Computed values

When Rb2Mg2S3 (C2/m) is calculated with r²SCAN, the shear modulus G is 15 GPa and the tensile modulus is 38 GPa.

When trigonal Ge1 Hg1 Te1 (P3m1, #156) is calculated with r2SCAN+rVV10, the shear modulus G is 13 GPa and the tensile modulus is 34 GPa.

We ran r2SCAN+rVV10 on rock-salt MgS (Fm-3m) and found that its shear modulus G is 59 GPa and its tensile modulus is 143 GPa.

When orthorhombic B1 F1 N2 Sr2 (Pnma, #62) is calculated with r²SCAN, the shear modulus G is 22 GPa and the tensile modulus is 61 GPa.